Simulation summary

We ran r²SCAN+SOC on p-type transport in monoclinic Ba3Zn6Si4TeO20 (C2/m) and found that its thermopower S with 1e+18 carriers/cm³ at 600 K is 723 μV K⁻¹, its thermopower S with 1e+19 carriers/cm³ at 600 K is 524 μV K⁻¹, its thermopower S with 1e+20 carriers/cm³ at 600 K is 326 μV K⁻¹ and its thermopower S with 1e+21 carriers/cm³ at 600 K is 125 μV K⁻¹.
When marcasite-type OsP2 (Pnnm) (at 300 K) is calculated with r²SCAN, the lattice thermal conductivity along the a axis is 39 W/mK, the lattice thermal conductivity κ_l in the b direction is 40 W/mK and the c-axis phonon thermal conductivity k_ph is 38 W/mK.
We ran r²SCAN on spinel magnesium scandium sulfide and found that its wavenumber ν̃ of the most intense IR line is 230 cm^-1, its infrared intensity I_IR of the strongest IR-active phonon is 3135 km/mol, its total infrared intensity is 4587 km/mol and its ω_LO,max is 415 cm^-1.
When p-type transport in rhombohedral Ca2Hf7O16 (R-3) is calculated with r²SCAN+SOC, the peak thermoelectric power factor per relaxation time at room temperature is 6.8 ×10¹⁰ W/(m K² s), the peak thermoelectric power factor per relaxation time at 600 K is 12 ×10¹⁰ W/(m K² s) and the peak thermoelectric power factor per relaxation time at 900 K is 16 ×10¹⁰ W/(m K² s).